crystal, symmetry, system, functional, theoretical E_gap (HOMO-LUMO) [eV]
wurtzstannite Cu₂S₄SnZn, -, -, LDA, 0.055
Bi₂InSb₃Te₉, #156, "Sn_Bi center (site 1 of 2), 1 in 6", rVV10, 0.000
Ga3AlAsSb3, P1, "neutral Al vacancy, 32-atom cell", HSE, 0.000
Ag₂Ga₂PoSe₃, #5, "Cl_Se center (site 1 of 2), 1 in 12", LDA, 0.000